First-principles data

At the r2SCAN+rVV10 level, a 3-layer stack of BN in Ab Bc Ca stacking (planes listed from the bottom, A/B/C for anions, doped via symmetric top and back gates, Fermi-Dirac smearing of 300 K, atomic coordinates frozen) (remark: not checked against measurements) shows a fraction of carriers in layer 1 from the bottom at a hole density of 3×10¹³ cm⁻² of 0.57, a fraction of carriers in layer 2 from the bottom at a hole density of 3×10¹³ cm⁻² of 0.18, a fraction of carriers in layer 3 from the bottom at a hole density of 3×10¹³ cm⁻² of 0.25, a fraction of carriers in layer 1 from the bottom at a hole density of 1×10¹³ cm⁻² of 0.75, a fraction of carriers in layer 2 from the bottom at a hole density of 1×10¹³ cm⁻² of 0.19 and a fraction of carriers in layer 3 from the bottom at a hole density of 1×10¹³ cm⁻² of 0.06.